Computed values

crystal; space group; system; theory; work function [eV]
Pt3Rb2S4(1 1 0) surface; No. 69; 8.3 Å film; DFT (PBEsol); 4.32
Zn4AgLa5; -; (110) slab, about 8 Å thick, with Au for the outermost Ag; DFT (PBEsol); 3.17
ordered Zr0.5Ti1.5N(0 1 0) surface; No. 38; 3.5 Å film; MS1; 3.72
Pd2ZrLaSb2(10-10) surface; No. 164; 7.9 Å film; DFT (r2SCAN); 4.31